First-principles data

orthorhombic SnAsGe2 (Pmm2)
functional: revPBE
N(E) within ~0.2 eV of EF: 0.392 states/eV per atom
mean Fermi speed: 9.565 10⁵ m/s